Computed values

Ga$_{3}$BP$_{3}$Sb [#38]
functional: PBEsol
heat of formation: -0.2 eV/atom

AgAl7 [Cmmm]
functional: PET-OMAD-S (machine-learned potential)
incompressibility: 81 GPa

MgZn$_{2}$Se$_{2}$Te [#44]
functional: TM
remark: doubtful: it includes the strain energy of another functional's geometry
heat of formation: -0.7 eV/atom

TiNbGaC [P-6m2]
functional: PBEsol
electron-phonon resistivity at 300 K: 29 μΩ cm

IrCo$_{2}$Si$_{3}$ [#123]
functional: WC
DOS near E$_{F}$ (about ±0.2 eV): 0.665 states/eV per atom

YPt$_{3}$P [#99]
functional: PBEsol
electron-phonon resistivity at 300 K: 31 μΩ cm

ordered Ba$_{0.875}$Ca$_{0.125}$O [#187]
functional: r2SCAN
heat of formation: -2.8 eV/atom

Ga$_{2}$Te$_{2}$Se [#109]
functional: r2SCAN
hole eff. mass (directional harmonic avg.): 0.317 mₑ
frequency of the highest optical mode at Γ in the computed cell: 275.1 cm⁻¹

SrZrSO$_{6}$ [#149], shear strain of +3.6% between the [11-20] and [0001] directions
functional: r2SCAN+D3(BJ)-ATM
remark: without LO-TO splitting
highest Γ-point phonon frequency: 758 cm⁻¹

Na$_{2}$YGaS$_{4}$ [#82]
functional: HSE06
computed min. direct gap: 4.153 eV

BiN$_{2}$F$_{5}$ [#71]
functional: mBJ
computed min. direct gap: 4.507 eV

ScPtAs [#216]
functional: PET-OMAD-S (machine-learned potential)
incompressibility: 121 GPa

RbVCl$_{3}$ [#194]
functional: PBEsol
remark: not the ground state
minimum optical phonon frequency ω$_{min}$ at the Γ point (imaginary modes negative): 38.50 cm⁻¹

NbZrCN [#160]
functional: HSE06
minimum optical phonon frequency ω$_{min}$ at the Γ point (imaginary modes negative): 156.5 cm⁻¹

Ga$_{2}$Al$_{2}$Te$_{3}$S$_{3}$ [#8]
functional: rSCAN
remark: doubtful: it includes the strain energy of another functional's geometry
heat of formation: -0.7 eV/atom

GaPS2Se2 [P1, no. 1]
functional: PBEsol
static dielectric constant: 10